Simulation summary

compound  symmetry  case  theory  remark  result
ordered HfSTe₀.₅Se₀.₅  Cm, No. 8  superlattice with 1/1 periodicity  r2SCAN+D3(BJ)  -  crystal density 6.773 g/cc; avg. NN distance r_NN 2.609 Å; unit-cell parameter a 14.13 Å; b 3.729 Å; c lattice constant 6.448 Å; β (conventional cell) 115.0 °
Al₄IrNiCo₂  P4/mmm, No. 123  superlattice with 2/2 periodicity  DFT (PBEsol)  -  volume per atom 12 Å³ per atom
YInCl2  -  sheet, two layers, turned 180°, Cl over Cl  DFT-LDA  doubtful  electron work function 4.8 eV
SrBaHfSnO6  P4mm  1 + 1 superlattice  HSE06@PBE  -  calculated band gap E_g 4.6 eV
BiSbSe₃  -  2D form, double layer, interlayer rotation 180°, Se at the Sb top site  PBE+D4  doubtful  E_vac − E_VBM 5.3 eV
TiCu₄S₄  I-42m, No. 121  -  PET-OMAD-S (machine-learned potential)  -  formation energy -0.7 eV/atom
Sr2Pd4As2SbP  P4mm  1 + 1 superlattice  DFT (PBE)  -  formation energy -0.8 eV/atom
ZrTe₂  -  2D form  optB88-vdW  doubtful: it includes the strain energy of another functional's geometry  formation energy -0.8 eV/atom
CuPtCo₂  P2/m, No. 10  -  DFT (PBEsol)  -  crystal density 12.98 g/cc; avg. NN distance r_NN 2.545 Å; unit-cell parameter a 4.362 Å; b 2.624 Å; c lattice constant 4.425 Å; β (conventional cell) 107.9 °
Bi₂MnTe₄  -  2D form, bilayer, parallel stacking, Te over Bi  PBE+D3(BJ)  -  maximum local spin moment 4.168 μB; interlayer binding energy of the bilayer 0.392 J m⁻²
Bi₂S₃  -  2D form, bilayer, one layer rotated by 180°, S directly above S  HSE06@PBE  -  calculated band gap E_g 1.6 eV
Pd2SnGe  Pmn21  -  PET-OMat-S (machine-learned potential)  -  formation energy -0.5 eV/atom